Calculations on Ba6Mg7 (R-3m) with r2SCAN yield a net magnetic moment μ of 0.00 μ_B/atom.

With r2SCAN, we obtain for Rh$_2$CuBi (Fm$\bar{3}$m) a reflectivity for light of wavelength 450 nm of 45 %, a reflectivity for light of wavelength 550 nm of 47 %, a reflectivity for light of wavelength 633 nm of 52 % and a reflectivity for light of wavelength 650 nm of 54 %.

With r²SCAN+rVV10, we obtain for C$_{13}$H$_{22}$O$_4$ (P$\bar{1}$) a heat of formation of -0.31 eV atom⁻¹.

With r²SCAN+rVV10, we obtain for Te (P6$_3$mc) a mean Bader effective charge Q$_B$ of Te of 0.00 e.

Calculations on Ca₂CuO₆Te (P2₁/c, monoclinic) with r2SCAN yield an effective hole mass parallel to b of 1.7 m0 and an a-axis hole effective mass of 2.5 m0.

Calculations on LiNd$_2$Si$_2$ (P4/mbm) with r2SCAN yield a Nd 5d orbital occupancy per atom of 2.2, an occupied Nd 5d band centre relative to E$_F$ of -1.87 eV, a Si 3p orbital occupancy per atom of 3.1 and an occupied Si 3p band centre relative to E$_F$ of -2.06 eV.

With r2SCAN, we obtain for Mn$_2$RhPt$_9$ (P4/mmm) a largest local spin moment inside an integration sphere of 4.11 μ_B.

With r²SCAN+rVV10, we obtain for Na$_4$PuSb$_3$Te$_8$ (R$\bar{3}$m) a size of the spin moment per plutonium atom with spin-orbit interaction included of 4.77 μ_B.

With HSE06, we obtain for BaTb$_2$Mn$_2$O$_7$ (C2/m) (remark: 4f levels left out) a calculated band gap of 0.00 eV.

With r2SCAN, we obtain for Y$_3$Cu$_2$In$_9$ (Immm) a C11 of 118 GPa, a C12 of 59.3 GPa, a C13 of 40.3 GPa, a C22 of 93.5 GPa, a C23 of 39.8 GPa and a C33 of 115 GPa.

With r2SCAN, we obtain for Ru$_2$GaP (P4/mmm) a C11 of 480 GPa, a C12 of 117 GPa, a C13 of 156 GPa, a C33 of 384 GPa, a C44 of 67.5 GPa and a C66 of 53.8 GPa.

Calculations on FrNpBr6 (R-3m) with r²SCAN+U yield a Np 6d orbital occupancy per atom of 2.4, a Np 5f orbital occupancy per atom of 3.8, a mean energy of the filled neptunium 5f states measured from the valence band edge of -1.38 eV, a Br 4p orbital occupancy per atom of 5.2 and a mean energy of the filled bromine 4p states measured from the valence band edge of -1.43 eV.